{"formula": "the gas-phase reaction BF3(PMe3) → BF3 + PMe3", "xc": "PBE0-D3(BJ)", "B-P distance to the leaving ligand in the reactant [Å]": 2.059, "total Wiberg-Mayer bond order to the leaving ligand": 0.72, "relaxed force constant of the bond that breaks [N/m]": 108, "Bader charge on the leaving ligand in the reactant [e]": 0.26, "electronic dissociation energy to unrelaxed fragments [kJ/mol]": 212}